| Formula | Space group | System | Theory | Remark | Result |
|---|---|---|---|---|---|
| CuCa2 | Pnma, no. 62 | - | DFT (PBEsol) | - | electronic DOS in a window of about ±0.4 eV centered on the Fermi energy 0.771 states/eV per atom |
| Pd2Au | Immm | neutral Au vacancy, 27-atom cell | r2SCAN meta-GGA | doubtful | electronic DOS in a window of about ±0.4 eV centered on the Fermi energy 1.036 states/eV per atom |
| NbMoS2Se2 | - | sheet | WC | doubtful | electronic DOS in a window of about ±0.4 eV centered on the Fermi energy 0.502 states/eV per atom |
| Ta2HfC3 | I4/mmm, no. 139 | molybdenum on the hafnium site, 1 out of 5 | r2SCAN meta-GGA | - | electronic DOS in a window of about ±0.4 eV centered on the Fermi energy 0.288 states/eV per atom |
| Nb4S5Se3 | P3m1, no. 156 | chlorine on the sulfur site (site 4 of 5), 6.67% Cl substitution | PBE+D3(BJ) | doubtful: the average over energy may be far from the value at the Fermi level itself, and can even change the other way | electronic DOS in a window of about ±0.4 eV centered on the Fermi energy 0.673 states/eV per atom |
| WC-type NbN | - | neutral niobium vacancy defect, periodic cell with 36 atoms | PW91 | - | electronic DOS in a window of about ±0.4 eV centered on the Fermi energy 0.204 states/eV per atom |
| SrZn2PSb | P3m1 | - | DFT (PBEsol) | - | electronic DOS in a window of about ±0.4 eV centered on the Fermi energy 0.080 states/eV per atom |
| beta1-AlCu3 | - | platinum on the copper site (next to 4 Al and 4 Cu), 1 out of 24 | DFT-LDA | doubtful: the k-mesh, or the interpolation on it, may be too coarse | electronic DOS in a window of about ±0.4 eV centered on the Fermi energy 0.263 states/eV per atom |
| In6Au3Cu2Co | P2/m, no. 10 | - | WC | - | electronic DOS in a window of about ±0.4 eV centered on the Fermi energy 0.436 states/eV per atom |
| CuSn3O4 | P4mm, no. 99 | - | DFT-LDA | doubtful | electronic DOS in a window of about ±0.4 eV centered on the Fermi energy 0.208 states/eV per atom |
| WMoN2 | P3m1 | - | DFT (PBEsol) | - | electronic DOS in a window of about ±0.4 eV centered on the Fermi energy 0.375 states/eV per atom |
| NiCoSi4 | R-3m, no. 166 | neutral hydrogen in an interstitial position, periodic cell with 24 atoms | DFT (PBEsol) | doubtful: the average over energy may be far from the value at the Fermi level itself, and can even change the other way | electronic DOS in a window of about ±0.4 eV centered on the Fermi energy 0.164 states/eV per atom |
| Ru3Rh | Imm2 | - | LAK | - | electronic DOS in a window of about ±0.4 eV centered on the Fermi energy 0.938 states/eV per atom |
| Pt3Ga7 | Im-3m | - | r2SCAN meta-GGA | - | electronic DOS in a window of about ±0.4 eV centered on the Fermi energy 0.221 states/eV per atom |
| W2Nb2S5Se3 | Pm, no. 6 | - | DFT-LDA | doubtful: the average over energy may be far from the value at the Fermi level itself, and can even change the other way | electronic DOS in a window of about ±0.4 eV centered on the Fermi energy 0.365 states/eV per atom |
| RuCu3 | Pm-3m, no. 221 | - | DFT (PBEsol) | - | electronic DOS in a window of about ±0.4 eV centered on the Fermi energy 1.000 states/eV per atom; Hill-averaged shear modulus G_H 54.45 GPa; E_VRH 149.8 GPa; largest normal-mode wavenumber at the simulation cell's Brillouin-zone center 251.3 cm-1; ΔE_mix vs. Fm-3m Cu and Fm-3m Ru 275.0 meV per atom; Poisson's ratio (Voigt–Reuss–Hill average) 0.376 |